DFT results

Crystal; Symmetry; Case; Method; Remark; Result
aluminum antimonide (AlSb); -; neutral Al monovacancy (V(Al)), 32-atom cell; mBJ; doubtful: the moment doesn't fit the electron count, so bands are partly filled on this k-mesh; "total spin moment ms of the cell 1.889 μB; maximum local spin moment 0.152 μB"
calcite-type AlBO3; R-3c; Zn substituting for B, 1 in 8; WC; -; "total spin moment ms of the cell 1 μB; maximum local spin moment 0.124 μB"
silver tantalum sulfide (AgTaS₃); Pnma, #62; Ca replacing Ag (Ca(Ag)), 25% Ca; HSE06; doubtful; "total spin moment ms of the cell 0.333 μB; maximum local spin moment 0.228 μB"
C15 TaCo2; Fd-3m; Zn substituting for Co, 1 in 16; SCAN; doubtful; total spin moment ms of the cell 21.31 μB
MgCdZnTe3; P3m1; Sb substituting for Te (next to 4 Cd), 1 in 18; r2SCAN; doubtful: the moment doesn't fit the electron count, so bands are partly filled on this k-mesh; "total spin moment ms of the cell 0.556 μB; maximum local spin moment 0.104 μB"
Ca3PbF8; Pm-3m; neutral F vacancy, 24-atom cell; r2SCAN; -; "total spin moment ms of the cell 1 μB; maximum local spin moment 0.408 μB"
hafnium tin oxide (HfSn₃O₈); P2/m, #10; N replacing O (N(O)) (site 3 of 4), 12.5% N; PBE; -; "total spin moment ms of the cell 1 μB; maximum local spin moment 0.709 μB"
ordered Sc₀.₈₇₅Al₀.₁₂₅N; Cmmm, #65; neutral Sc monovacancy (V(Sc)) (site 1 of 3), 32-atom cell; LDA; doubtful; "total spin moment ms of the cell 0.175 μB; maximum local spin moment 0.027 μB"
beryllium selenide (BeSe); P6₃mc, #186; neutral Be monovacancy (V(Be)), under -3% of biaxial strain in the (0001) plane, 36-atom cell; PBE; -; "total spin moment ms of the cell 0.000 μB; maximum local spin moment 0.000 μB"
Zn₂SnGeO₆; R3, #146; N replacing O (N(O)) (4-fold site), 1 in 24; PBE; -; "total spin moment ms of the cell 1 μB; maximum local spin moment 0.554 μB"
gallium aluminum nitride (GaAl₂N₃); Immm, #71; neutral N monovacancy (V(N)) (site 2 of 2), 30-atom cell; PBE; doubtful: the moment doesn't fit the electron count, so bands are partly filled on this k-mesh; "total spin moment ms of the cell 0.881 μB; maximum local spin moment 0.165 μB"
SnSi₅C₆; P3m1, #156; neutral C monovacancy (V(C)) (site 3 of 6), 36-atom cell; RPBE+D3; doubtful; "total spin moment ms of the cell 0.400 μB; maximum local spin moment 0.036 μB"
Cd₄Zn₄SbSe₅Te₂; Pmm2, #25; far pair; PBE; doubtful; "total spin moment ms of the cell 0.229 μB; maximum local spin moment 0.023 μB; E(pair) − E(isolated defects) -0.260 eV"
4H-SiC; -; N replacing C (N(C)) (site 2 of 2), 1 in 16; r2SCAN; doubtful; "total spin moment ms of the cell 0.184 μB; maximum local spin moment 0.013 μB"
Al4TeSe2S; P3m1; As substituting for Se (site 2 of 2), 1 in 8; PBEsol+D3; doubtful; "total spin moment ms of the cell 0.066 μB; maximum local spin moment 0.027 μB"
Cd₄Zn₂SSe₅; P3m1, #156; neutral Cd monovacancy (V(Cd)) (site 3 of 4), 36-atom cell; r2SCAN; doubtful: the moment doesn't fit the electron count, so bands are partly filled on this k-mesh; "total spin moment ms of the cell 0.840 μB; maximum local spin moment 0.101 μB"
ilmenite-type LiAsO3; R-3; Sn substituting for As, 25% Sn; r2SCAN; -; "total spin moment ms of the cell 1 μB; maximum local spin moment 0.164 μB"
ordered Ga₀.₅Al₀.₅P; P3m1, #156; neutral P monovacancy (V(P)) (site 6 of 6), 36-atom cell; rSCAN; doubtful; "total spin moment ms of the cell 0.500 μB; maximum local spin moment 0.054 μB"
HfZrS₃Se; P3m1, #156; neutral S monovacancy (V(S)) (site 2 of 3), 24-atom cell; r²SCAN+rVV10; doubtful: the moment doesn't fit the electron count, so bands are partly filled on this k-mesh; "total spin moment ms of the cell 1.107 μB; maximum local spin moment 0.155 μB"
In2Ga2SSe3; P3m1; Br substituting for S, 1 in 4; vdW-DF-cx; doubtful: the moment doesn't fit the electron count, so bands are partly filled on this k-mesh; "total spin moment ms of the cell 0.666 μB; maximum local spin moment 0.099 μB"
zinc aluminum tin nitride (ZnAl₆SnN₈); Pm, #6; neutral N monovacancy (V(N)) (site 4 of 6), 32-atom cell; PBE+D3(BJ); -; "total spin moment ms of the cell 1 μB; maximum local spin moment 0.105 μB"
scandium bismuth iron oxide (ScBi₂FeO₆); R3, #146; neutral Fe-on-Bi antisite (Fe(Bi)) (site 2 of 2), 30-atom cell; r2SCAN; not the ground state; "total spin moment ms of the cell 20 μB; maximum local spin moment 3.900 μB"
LiBO2; I-42d; neutral H interstitial, 32-atom cell; PBEsol; -; "total spin moment ms of the cell 1 μB; maximum local spin moment 0.338 μB"
CsBC₇; Amm2, #38; neutral B monovacancy (V(B)), 36-atom cell; HSE06@PBE; -; "total spin moment ms of the cell 1 μB; maximum local spin moment 0.207 μB"
Sb2S3; -; Sn substituting for Sb (3-fold site) in a sheet, 1 in 12; HSE06; doubtful; total spin moment ms of the cell 1 μB
TaNbO5; Cm; neutral Ta vacancy, 28-atom cell; PBE; doubtful; "total spin moment ms of the cell 2.936 μB; maximum local spin moment 0.846 μB"
scandium gallium aluminum oxide (Sc₂GaAlO₆); R3, #146; neutral Al monovacancy (V(Al)), 40-atom cell; PBEsol; -; "total spin moment ms of the cell 2.998 μB; maximum local spin moment 0.397 μB"
InGa₃Se₂S₂; P3m1, #156; Si replacing Ga (Si(Ga)) (next to 1 Ga and 3 S), 1 in 12; PBE+D3(BJ); doubtful; "total spin moment ms of the cell 0.099 μB; maximum local spin moment 0.008 μB"
HfSiO₄; Cmmm, #65; neutral Si monovacancy (V(Si)), 24-atom cell; PBE+rVV10L; -; "total spin moment ms of the cell 3.976 μB; maximum local spin moment 0.465 μB"
CuPt-ordered InP₀.₅As₀.₅; -; neutral In-on-P antisite (In(P)), 28-atom cell; HSE06; doubtful; total spin moment ms of the cell 0.003 μB
AlBNP; P6̄m2, #187; C replacing N (C(N)), 1 in 12; r²SCAN+rVV10; -; "total spin moment ms of the cell 1 μB; maximum local spin moment 0.333 μB"
barium calcium tungsten oxide (BaCaW₂O₈); C2, #5; Cl replacing O (Cl(O)) (site 2 of 2), 1 in 16; PBE; -; total spin moment ms of the cell 1 μB